Ga2Al3NP4 (Cm) was studied in PBE, where its hole effective mass m_h* harmonically averaged over directions equals 0.315 m_0.

Within rev-vdW-DF2, a sheet of MgCl2 (Pmma) (1 layer) is found to have a hole effective mass m_h* harmonically averaged over directions of 1.048 m_0.

TiSn2S6 (C2/m) was studied in r2SCAN, where its hole effective mass m_h* harmonically averaged over directions equals 0.680 m_0.

ScBN2 (Pmc21) was studied in r2SCAN, where its hole effective mass m_h* harmonically averaged over directions equals 0.744 m_0 and its maximum phonon frequency at Γ (simulation cell) equals 1064 1/cm.

Within vdW-DF-C09, monoclinic ordered Hf0.5Zr0.25Ti0.25S2 (P2/m) is found to have a hole effective mass m_h* harmonically averaged over directions of 0.673 m_0.

A sheet of rhombohedral indium monoselenide (R3m) (2 layers) was studied in PBE+D3(BJ), where its hole effective mass m_h* harmonically averaged over directions equals 2.336 m_0.

monoclinic ordered In0.125Ga0.375Al0.5P0.75As0.25 (Pm) was studied in PBE+D3, where its hole effective mass m_h* harmonically averaged over directions equals 0.225 m_0.

Within PW91, a sheet of ordered Sn0.5Ge0.5Se2 (remark: doubtful: the gap is so narrow that the bands may be inverted) is found to have a hole effective mass m_h* harmonically averaged over directions of 0.326 m_0.

Within PBE+D3, a sheet of monoclinic ordered In0.75Ga0.25Se (Pm) (2 layers) is found to have a hole effective mass m_h* harmonically averaged over directions of 2.099 m_0.

Li2TaNbO6 (R3) was studied in r2SCAN, where its hole effective mass m_h* harmonically averaged over directions equals 1.748 m_0.

Within PBE+D3(BJ), InGa2Se2S (Cm) is found to have a hole effective mass m_h* harmonically averaged over directions of 0.233 m_0.

Within LDA, YScInAlO6 (R3) (remark: doubtful) is found to have a hole effective mass m_h* harmonically averaged over directions of 1.625 m_0.

monoclinic ordered Ti0.5Zr0.5O2 (P2_1/c) was studied in LDA, where its hole effective mass m_h* harmonically averaged over directions equals 2.598 m_0.

Within r2SCAN+D3(BJ), a sheet of hexagonal ordered InTe0.5Se0.5 (P6_3mc) (2 layers) is found to have a hole effective mass m_h* harmonically averaged over directions of 2.426 m_0.

Within GLLB-SC, a sheet of CdI2-type hafnium diselenide (1 layer) is found to have a hole effective mass m_h* harmonically averaged over directions of 0.211 m_0.

triclinic ordered Mg0.25Zn0.75Cl2 (P1) was studied in LAK, where its hole effective mass m_h* harmonically averaged over directions equals 1.445 m_0.